Calculated properties

Compound  Symmetry  System  Functional  Remark  Enthalpy of formation [eV atom⁻¹]  lab value
Nb-Mo compound Nb2Mo  I4/mmm  -  r²SCAN+rVV10  doubtful: it includes the strain energy of another functional's geometry  -0.10  -
Ca-Zn compound Ca2Zn3  P4/mbm  -  SevenNet-0 (machine-learned potential)  doubtful: it relaxed to a cell whose proportions differ from the given one's by over 8%  -0.22  -
magnesium gallium telluride (MgGa2Te4)  I-42m  -  OFR2  doubtful: it includes the strain energy of another functional's geometry  -0.50  -
Ta-Ir compound Ta8Ir  I4/mmm  -  HSE06  doubtful: it includes the strain energy of another functional's geometry  -0.25  -
Fe-Co compound Fe4Co3  I4/mmm  -  PBEsol  -  -0.02  -
ruthenium monosulfide  P4/nmm  2D sheet, 1L  r²SCAN+rVV10+SOC  -  -0.36  -
Li2SOH2  Pmn2_1  -  AM05  doubtful: it relaxed to a cell whose proportions differ from the given one's by over 8%  -1.16  -
RbLiH2Cl4  I222  -  AM05  -  -1.19  -
Ta-Nb-Pt compound Ta3Nb3Pt2  R32  -  r2SCAN  -  -0.46  -
Pt-Ni-Al compound Pt2NiAl3  R3m  -  PBEsol  -  -0.63  -
Al7InB2N4As6  Pm  -  r2SCAN  doubtful: it includes the strain energy of another functional's geometry  -0.43  -
Mg2CdHgSe4  Cm  -  HSE06  -  -0.97  -
iridium palladium silicide (Ir2PdSi2)  P4/mbm  -  r2SCAN  -  -0.57  -
SnGe7C2  I-4m2  -  PET-OMAD-S (machine-learned potential)  -  0.48  -
barium strontium lutetium oxide (BaSr2Lu4O9)  R32  -  PBEsol  -  -3.30  -
CdZn4SeTe4  Imm2  -  r²SCAN+D3(BJ)  -  -0.58  -
gadolinium cobalt carbide (GdCoC2)  Cc  -  BEEF-vdW  doubtful: it includes the strain energy of another functional's geometry  -0.36  -
Sr-Ag-In compound Sr2Ag2In  C2/c  -  LDA  doubtful: it includes the strain energy of another functional's geometry  -0.37  -
Au-In compound Au8In  C2/m  -  r2SCAN  doubtful: it includes the strain energy of another functional's geometry  -0.05  -
Ta-Ru compound Ta5Ru3  P4/mmm  -  r2SCAN  -  -0.31  -
Cd3Zn2SeTe4  I-4m2  -  r2SCAN  -  -0.58  -
silicon diselenide  P2_1/c  -  LDA  doubtful: it includes the strain energy of another functional's geometry  -0.37  SiSe2 (phase not stated): formation enthalpy -177.6 kJ/mol (single crystal, 298.15 K, fluorine combustion calorimetry)
HfPdAu2  Pmmn  -  MS0  doubtful: it includes the strain energy of another functional's geometry  -0.74  -
ZrTaW4  P63mc  -  r²SCAN-L  -  -0.02  -
V-Ni compound VNi  P4/nmm  -  r2SCAN  -  -0.16  -
Sn3Ge2Se10  C2/m  2D sheet, 1L  rVV10  -  -0.10  -
gallium(I) tetrachloroaluminate  P2_1/c  -  SevenNet-0 (machine-learned potential)  doubtful: it includes the strain energy of another functional's geometry  -1.37  -
ZrPdNiSn  F-43m  -  r²SCAN-L  doubtful: it includes the strain energy of another functional's geometry  -0.54  -
Mg2NF  Fd-3m  -  HSE06  -  -1.80  -
Pt4S2Se3Te3  Pm  -  HSE06+D3(BJ)  -  -0.47  -
Pt-Ag compound PtAg3  Pm-3m  -  r²SCAN+D3(BJ)-ATM+SOC  doubtful: it includes the strain energy of another functional's geometry  0.00  -
La4Ru4SnGeSi2  I4mm  -  MACE-MPA-0 (machine-learned potential)  -  -0.69  -